Computed values

* CaYPt₄Zn₂ (P-6m2): GGA-PBEsol formation energy from the elements -0.78 eV per atom
* Sr3Ca3SnS8 (R-3m), +1.5% uniaxial strain along [11-20]: GGA-PBEsol volume 25.7 Å³/atom
* Fe₃Cu (I4/mmm): r2SCAN meta-GGA min. optical phonon freq. at Γ (imag. as negative) 194.3 cm^-1
* La₂OSe₂ (Ibam): MACE-MPA-0 (machine-learned potential) (remark: without LO-TO splitting) highest-frequency Γ mode without LO–TO splitting 395 cm^-1
* Pb2HgSn3S6 (C2/m): GGA-PBEsol (remark: doubtful) mean nearest-neighbour distance 2.685 angstrom
* 3R-NbSe₂ (R3m): PBEsol+DMFT largest local d moment surviving at long times in the paramagnet 0.277 Bohr magnetons, maximum equal-time d-shell moment 1.713 Bohr magnetons, quasiparticle mass enhancement 1/Z 1.192
* Ca2CdSnN (P4/mmm): r2SCAN meta-GGA ρλ product along [001] 12.78 10⁻¹⁶ Ω m²
* ordered Sn₀.₅Si₀.₅O₂ (I-4), (001)-plane biaxial strain: +1.5%: HSE06 hybrid DFT calculated minimum direct band gap 5.403 eV, elastic strain energy 0.406 meV/atom, direction-averaged in-plane stress σ_ip (positive for tension) 0.443 GPa